{"formula": "yttrium gallium nitride (YGa3N4)", "sg": "Pmm2", "xc": "r²SCAN+D3(BJ)", "formation energy per atom [eV atom⁻¹]": -0.84}
{"formula": "CrMo2Ru6Si3", "sg": "Immm", "xc": "DFT-PBEsol", "remark": "without LO-TO splitting", "ω_max(Γ) [1/cm]": 354}
{"formula": "CaBiSbTiO6", "sg": "R3", "xc": "WC", "calculated band gap E_g [eV]": 2.55}
{"formula": "Ga2Ni2RuCuTa2", "sg": "C222", "xc": "hybrid DFT (HSE06)", "volume [Å³ per atom]": 13.7}
{"formula": "LiNaKAsS4", "sg": "I-4", "xc": "DFT (LDA)", "formation energy per atom [eV atom⁻¹]": -0.93}
{"formula": "K2Ca2BiAs", "sg": "P4mm", "xc": "MS1", "volume [Å³ per atom]": 38.0}
{"formula": "Cd6SSe2Te3", "sg": "P3m1", "xc": "DFT-PBEsol", "K_0 [GPa]": 46}
{"formula": "Ga2AlP3Ge3S3", "sg": "P31m", "xc": "HSE06+D3(BJ)", "formation energy per atom [eV atom⁻¹]": -0.46}
{"formula": "2H-molybdenum ditelluride", "case": "-1% uniaxial strain along [1-100]", "xc": "DFT (LDA)", "ΔE vs. the undeformed cell [meV atom⁻¹]": 1.010, "applied uniaxial stress (σ > 0 for tension) [GPa]": -1.329}
{"formula": "Cs2RbRhF6", "sg": "R-3", "case": "+0.75% shear strain between [11-20] and [0001]", "xc": "DFT (r2SCAN)", "remark": "without LO-TO splitting", "ω_max(Γ) [1/cm]": 542}
{"formula": "intermetallic MgRhCuGa", "sg": "Pmmm", "xc": "DFT (r2SCAN)", "formation energy per atom [eV atom⁻¹]": -0.40}
{"formula": "copper aluminum gallium sulfide (Cu4AlGaS6)", "sg": "Cm", "xc": "DFT-PBEsol", "volume [Å³ per atom]": 17.8}